Task: estimate the r2SCAN meta-GGA result for Sn$_{2}$Al$_{4}$NiCa$_{2}$ (I4/mmm, no. 139).
Answer: E$_{form}$ -0.50 eV atom⁻¹

Q: What does r2SCAN meta-GGA give for InAu$_{4}$Sc$_{2}$Ca (R-3m, no. 166)?
A: The E$_{form}$ is -0.73 eV atom⁻¹.

Q: What does r2SCAN+rVV10 give for CuTl$_{2}$RbCl$_{5}$ (I4/mcm, no. 140)?
A: The E$_{form}$ is -1.31 eV atom⁻¹.

Q: What does r2SCAN meta-GGA give for Sn$_{2}$Ca$_{3}$Li$_{4}$N$_{6}$ (C2/m, no. 12)?
A: The E$_{form}$ is -0.59 eV atom⁻¹.

Task: estimate the r2SCAN meta-GGA result for Ag$_{2}$MgSr$_{8}$ (C2/m, no. 12).
Answer: E$_{form}$ -0.06 eV atom⁻¹

Q: What does r2SCAN meta-GGA give for Ni2Zn3Si (Fd-3m)?
A: The E$_{form}$ is -0.33 eV atom⁻¹.

Q: What does r2SCAN meta-GGA give for ordered Hf$_{0.25}$Ti$_{0.75}$ (Cmcm, no. 63)?
A: The E$_{form}$ is 0.05 eV atom⁻¹.

Task: estimate the r2SCAN+rVV10 result for MoCuCs$_{2}$S$_{4}$ (Fddd, no. 70).
Answer: E$_{form}$ -1.03 eV atom⁻¹

Task: estimate the r2SCAN meta-GGA result for Pd5SnTe (P4/mmm).
Answer: E$_{form}$ -0.40 eV atom⁻¹

Task: estimate the r2SCAN meta-GGA result for ScGaAl2O6 (C2/c).
Answer: E$_{form}$ -3.08 eV atom⁻¹

Q: What does r2SCAN+rVV10 give for C$_{18}$H$_{3}$BF$_{12}$ (Aea2, no. 41)?
A: The E$_{form}$ is -0.66 eV atom⁻¹.

Task: estimate the r2SCAN meta-GGA result for W$_{5}$Sr$_{3}$N$_{12}$ (Ia-3d, no. 230).
Answer: E$_{form}$ -0.79 eV atom⁻¹

Q: What does r2SCAN+rVV10 give for Cs2Rb2BeSb2 (R-3m)?
A: The E$_{form}$ is -0.50 eV atom⁻¹.

Q: What does r2SCAN meta-GGA give for Na$_{3}$H$_{2}$Cl (P-3m1, no. 164)?
A: The E$_{form}$ is -0.85 eV atom⁻¹.

Q: What does r2SCAN+rVV10 give for C$_{6}$H$_{5}$CuOS (P2$_{1}$2$_{1}$2$_{1}$, no. 19)?
A: The E$_{form}$ is -0.13 eV atom⁻¹.

Task: estimate the r2SCAN meta-GGA result for Au$_{3}$PoO$_{6}$ (C2/m, no. 12).
Answer: E$_{form}$ -0.37 eV atom⁻¹